Pb(XeF2)3(AsF6)2 [C2/m]
functional: r²SCAN+rVV10
volume per atom: 16.3 Å3/atom